formula, symmetry, system, theory, work function [eV]
(041)-oriented orthorhombic Y₆Rh₅Cu surface, "Cmmm, no. 65", -, DFT (r2SCAN), 3.02
(311)-oriented cubic MgTiNi₂ surface, "Fm-3m, no. 225", nonmagnetic calculation, DFT (r2SCAN), 3.53
(110)-oriented cubic Co₂FeAl surface, "Fm-3m, no. 225", -, DFT (r2SCAN), 4.77
(110)-oriented orthorhombic Sc₂Mn₃Co surface, "Cmcm, no. 63", -, DFT (r2SCAN), 3.44